Formula & Space group & Case & Functional & Remark & Electron effective mass [m_e] & measured \\
\hline
Sn$_{4}$GeSiO$_{8}$ & No. 156 & - & PBE & - & 1.06 & - \\
Si$_{5}$GeN$_{8}$ & No. 9 & -1.6% uniaxial strain parallel to [100] & r2SCAN & - & 0.51 & - \\
HgCdMg$_{4}$O$_{6}$ & No. 10 & - & PBEsol & - & 0.26 & - \\
AlInSc$_{2}$N$_{4}$ & No. 166 & - & mBJ & - & 0.66 & - \\
Ti$_{2}$MgBaO$_{6}$ & No. 25 & - & revTPSS & doubtful & 1.01 & - \\
NbTaLi$_{6}$O$_{16}$ & No. 5 & - & PBE & - & 0.94 & - \\
Co$_{4}$Zr$_{4}$Sb$_{3}$P & No. 215 & - & PBE & doubtful & 1.85 & - \\
In4GaP5 & Cm & +3% biaxial strain in the (010) plane & LDA & doubtful: the gap is so narrow that the bands may be inverted & 0.04 & - \\
NbTaY$_{2}$O$_{8}$ & No. 5 & -1.5% uniaxial strain parallel to [001] & PBEsol & - & 2.23 & - \\
ZrMg$_{4}$N$_{4}$ & No. 215 & +1.5% (001) biaxial strain, out-of-plane dimension fixed & rVV10 & - & 0.36 & - \\
GaInCu$_{2}$S$_{4}$ & No. 82 & biaxial ε$_{∥}$ = -1%, (001) plane & PBE & - & 0.07 & - \\
AlGa$_{5}$N$_{6}$ & No. 8 & - & RPBE & - & 0.18 & - \\
Al$_{2}$In$_{4}$P$_{5}$Sb & No. 6 & -4.5% uniaxial strain parallel to [001] & PBE+D3(BJ) & - & 0.11 & - \\
hexagonal diamond Si & P63/mmc & - & GFN1-xTB (tight binding) & doubtful & 0.34 & Si (phase not stated): electron mass 0.19 m_e (smallest effective mass) \\
Na$_{4}$Br$_{3}$Cl & No. 221 & under 1.5 GPa pressure & LDA & - & 0.31 & - \\
Sn$_{2}$HfSiO$_{8}$ & No. 35 & uniaxial [010] strain of -2.25%, laterally clamped & r2SCAN+rVV10 & - & 0.34 & - \\